Simulation summary

[vdW-DF-cx] trigonal Mg2NSc2 in P-3m1: ρ = 2.74 g/cm3, energy relative to the most stable decomposition products = 23 meV per atom, Fermi-level density of states = 0.83 per eV per atom
[r²SCAN+rVV10 with HSE06 band edges] magnesium chloride (0001)/CaCd2Sb2(0001): band offset VBM(MgCl2) − VBM(CaCd2Sb2) = -5.31 eV, band offset CBM(MgCl2) − CBM(CaCd2Sb2) = 1.11 eV
[r²SCAN+rVV10 with HSE06 band edges] sodium bromide (100)/KErS2(10-14) (remark: 4f levels left out): band offset VBM(NaBr) − VBM(KErS2) = -1.52 eV, band offset CBM(NaBr) − CBM(KErS2) = 0.616 eV
[r²SCAN] orthorhombic BeO10Si2Zn4 in C2221: total magnetic moment per atom = 0.0 μ_B/atom
[r²SCAN+rVV10] iridium oxide (110) on hafnium disilicide (001): ideal work of separation = 3.32 J/m^2, shortest distance across the interface = 1.61 Å, contact potential Vc = 1.70 eV
[r²SCAN+rVV10] P63/mmc Nb2GaC(0001) on P63mc GaN(0001)A, fit 2: shortest distance across the interface = 2.07 Å, dipole-induced potential shift at the interface = -0.760 eV
[r²SCAN+rVV10 with HSE06 band edges] Fm-3m BaO(100) on Pm-3m PbTiO3(100), fit 2: band offset VBM(BaO) − VBM(PbTiO3) = -0.124 eV, band offset CBM(BaO) − CBM(PbTiO3) = 0.395 eV
[r²SCAN] Fe5Co4Al in P4/mmm: volume per atom = 12 A^3/atom
[r²SCAN] cubic Mo2Ni3P in P4332: bulk elastic modulus = 270 GPa
[r²SCAN+rVV10 with HSE06 band edges] silicon(110)/yttrium scandate (110), coincidence cell 4: band offset VBM(Si) − VBM(YScO3) = 2.80 eV, band offset CBM(Si) − CBM(YScO3) = -2.38 eV
[r²SCAN+rVV10] Fm-3m TiN(100) on Pm-3m PrB6(111): ideal work of separation = 1.14 J/m^2, shortest distance across the interface = 1.61 Å, contact potential Vc = -1.23 eV
[r²SCAN+rVV10] P63/mmc Ti(0001) on P63/mmc InGaO3(0001): shortest distance across the interface = 1.85 Å, dipole-induced potential shift at the interface = 0.438 eV
[r²SCAN+rVV10] gadolinium scandate (001) on lanthanum scandate (100): ideal work of separation = 2.96 J/m^2, shortest distance across the interface = 2.05 Å, dipole-induced potential shift at the interface = -0.193 eV
[r²SCAN+rVV10] NdPt2(110) on InGaP2(112) [zincblende (110)]: shortest distance across the interface = 2.30 Å, dipole-induced potential shift at the interface = -0.483 eV
[r²SCAN] tetragonal ordered Hf0.2Zr0.8Ta0.4Nb0.6Al6 in I4mm: total magnetic moment per atom = 0.0 μ_B/atom
[r²SCAN+rVV10] cadmium chloride (0001) on aluminum arsenide (111)A: ideal work of separation = 0.537 J/m^2, shortest distance across the interface = 2.16 Å, dipole-induced potential shift at the interface = 0.580 eV
[r²SCAN with HSE06 band edges] titanium nitride/aluminum arsenide (110) (remark: this method failed a lab check: a barrier's change between two contacts on one III–V crystal; this method failed a lab check: a barrier's change between two nitrides or other such compounds on Si or Ge): n-type Schottky barrier height = 0.677 eV, p-type Schottky barrier height = 1.32 eV
[r²SCAN] monoclinic O12Ta3TlY2 in P2/c: total magnetic moment per atom = 0.0 μ_B/atom
[r²SCAN+rVV10] hexagonal cobalt(0001) on hexagonal boron nitride (0001) (remark: this method failed a lab check: work of separation): ideal work of separation = 1.13 J/m^2
[r²SCAN+rVV10 with HSE06 band edges] lithium antimonide (110)/indium antimonide (110): band offset VBM(Li3Sb) − VBM(InSb) = 0.0395 eV
[r²SCAN] tetragonal BeO4SiSr in P4122: bulk elastic modulus = 126 GPa
[r²SCAN+rVV10] sodium bromide (100) on strontium hydride (011): ideal work of separation = 0.396 J/m^2, shortest distance across the interface = 2.30 Å, dipole-induced potential shift at the interface = 0.167 eV
[r²SCAN+rVV10] Im-3m Ta(110) on Fm-3m Pd(111): ideal work of separation = 5.57 J/m^2, shortest distance across the interface = 2.45 Å, contact potential Vc = -0.431 eV
[r²SCAN] NaMgZnAlS4 in P-42c: volume per atom = 22 A^3/atom